the gas-phase dissociative electron attachment e⁻ + Mn(MeCp)(CO)3 → Mn(MeCp)(CO)2⁻ + CO | ωB97M-V//ωB97X-D3(BJ) (remark: not checked against measurements; the double hybrid and the other functionals disagree) | 0 K thermochemical limit for the reaction: 0.66 eV
gas-phase dissociative electron attachment e⁻ + MeNHNH2 → N2H3 + CH3⁻, parent molecule: methylhydrazine | r2SCAN-D4//ωB97X-D3(BJ) (remark: not checked against measurements) | 0 K thermochemical limit for the reaction: 2.52 eV
dissociative electron ionisation of an isolated CH$_{2}$SH molecule into CH$_{2}$⁺, neutral SH and 2 outgoing electrons, parent molecule: sulfanylmethyl radical | r2SCAN-D4//ωB97X-D3(BJ) (remark: not checked against measurements) | 0 K thermochemical limit for the reaction: 14.35 eV
gas-phase dissociative ionization e⁻ + InH2Me → InHMe⁺ + H + 2 e⁻ | B2GP-PLYP-D3(BJ)//ωB97X-D3(BJ) (remark: not checked against measurements) | 0 K thermochemical limit for the reaction: 9.12 eV
gas-phase dissociative ionization e⁻ + RhCp(CO)(PMe3) → RhCp(CO) + PMe3⁺ + 2 e⁻ | PBE0-D3(BJ)//ωB97X-D3(BJ) (remark: not checked against measurements; a ground state's spin is unsure) | 0 K thermochemical limit for the reaction: 10.22 eV
electron-induced dipolar dissociation of gaseous ZnFBr into Br⁻ and ZnF⁺ | CCSD(T)//ωB97X-D3(BJ) (remark: not checked against measurements) | 0 K thermochemical limit for the reaction: 9.99 eV
electron-attachment-induced cleavage of vapor-phase TaFCl$_{4}$ into neutral TaFCl$_{3}$ and the atomic chlorine anion | PBE0-D3(BJ)//ωB97X-D3(BJ) (remark: not checked against measurements) | 0 K thermochemical limit for the reaction: 0.31 eV
the gas-phase dissociative ionization e⁻ + Mo(O)Me → MoMe + O⁺ + 2 e⁻ | ωB97M-V//ωB97X-D3(BJ) (remark: not checked against measurements) | 0 K thermochemical limit for the reaction: 19.77 eV
the gas-phase dissociative electron attachment e⁻ + BF(NH2)2 → B(NH2)2⁻ + F | r2SCAN-D4//ωB97X-D3(BJ) (remark: not checked against measurements) | 0 K thermochemical limit for the reaction: 7.15 eV
the gas-phase dissociative ionization e⁻ + Bi(OtBu) → Bi⁺ + OtBu + 2 e⁻ | PBE0-D3(BJ)//ωB97X-D3(BJ) (remark: not checked against measurements; an atom's spin-orbit lowering may be too small) | 0 K thermochemical limit for the reaction: 9.60 eV
gas-phase electron-impact dissociative ionization NbCl$_{4}$ + e⁻ → Cl⁺ + NbCl$_{3}$ + 2e⁻ | CCSD(T)//ωB97X-D3(BJ) (remark: not checked against measurements) | 0 K thermochemical limit for the reaction: 16.99 eV
gas-phase ion-pair formation e⁻ + GaMe(OEt) → Ga(OEt)⁺ + CH3⁻ + e⁻ | PBE0-D3(BJ)//ωB97X-D3(BJ) (remark: not checked against measurements) | 0 K thermochemical limit for the reaction: 9.72 eV